CaLaLiIn in P-43m; r²SCAN; calculated density 4.200 g/cm3; mean nearest-neighbour distance 3.317 angstrom; lattice parameter along the a axis 7.806 angstrom
Cd1 Pb3 Se2 Te2 in R3̄m, -1.5% biaxial strain in the (11-20) plane; r²SCAN; mean atomic volume 29.9 Å³/atom
B1 Hf1 Rh3 in Pm3̄m; PET-MAD-S 1.6 (machine-learned potential); mean atomic volume 13.8 Å³/atom
Mg3 Pb3 S1 Se5 in P3m1, +4.5% shear strain between [0001] and [1-100]; HSE; calculated E_g^dir 1.397 eV; strain energy E_s 6.289 meV/atom; shearing stress (τ) 1.856 GPa